## TlPt2S3 [P-3m1, trigonal]
HSE06 hybrid DFT results
theoretical band gap: 1.77 eV